1. amorphous Ga-Zn mixed oxide with a molar Ga-to-Zn ratio of 5:1, O atom (bonded to 2 Ga and 1 Zn; 2.85 Å from the defect) at an O vacancy (charge +2; the missing O was bonded to 3 Ga; nearest metals Ga at 1.9 Å, Ga at 2.6 Å, Ga at 2.8 Å, Ga at 3.0 Å and Ga at 3.0 Å): r²SCAN (remark: not checked against measurements; a learned potential made the glass; includes a lasting rearrangement of the glass; without the cell's charged background, about 0.2 eV higher per unit of positive charge; with the core hole its sign may differ) initial-state O 1s core-level shift (CLS) from the mean O binding energy in the defect-free film -0.03 eV, initial-state oxygen 1s core-electron binding energy minus that of the same atom without the defect 0.33 eV
2. nickel monosilicide (Pnma), C-N pair (both atoms off-center substitutionals on Ni sites), MnP-type structure, 96-site supercell: RPBE on rescaled r2SCAN geometries (remark: not checked against measurements; may include binding to the vacancies beside the guests; the two sharing one site, which wasn't tried, may be lower; the interaction reaches far, so further shells and periodic images may matter; only an order of magnitude, with no vibrational entropy) log10 of the equilibrium association constant K = [XY]/([X][Y]) in dilute solution at 100 °C (pair and free-solute concentrations per host atom) 15.9, log10 of the equilibrium association constant K = [XY]/([X][Y]) in dilute solution at 400 °C (pair and free-solute concentrations per host atom) 9.0